MACE-MPA-0 (machine-learned potential) run on PbBi₂O₆ (P-31m), lattice parameters set to CaBi₂O₆ values finished: Hill-averaged shear modulus GH = 34.91 GPa, Young's modulus (Voigt–Reuss–Hill average) = 95.14 GPa, elastic stiffness coefficient c11 = 233.4 GPa, elastic stiffness coefficient c12 = 155.3 GPa, elastic stiffness coefficient c13 = 95.44 GPa, elastic stiffness coefficient c33 = 91.81 GPa